(001)-stacked superlattice of perovskite-structured SrTiO₃ and CaTiO₃, 1/3 cation-layer stacking, stress-free
functional: DFT (PBEsol)
remark: not checked against measurements
total energy relative to the perovskite end members (0.25 SrTiO₃ + 0.75 CaTiO₃): 35.9 meV per formula unit